Calculated properties

r²SCAN predicts that a (10-13) grain boundary in ruthenium with carbon occupying interstitial position 1 has an excess volume per unit area of 0.273 angstrom and an area-specific resistance of 0.386 fΩ m². HSE06 with spin–orbit coupling gives substitutional As on Si site 1 (2 Ge and 2 Si neighbors) in layer 3 of the a-Ti0.50(Si,Ge)0.50/Si0.5Ge0.5 interface (sample 6) a segregation energy ΔE_seg vs. bulk of -0.94 eV and an electron Schottky barrier shift Δφ_Bn of -0.460 eV.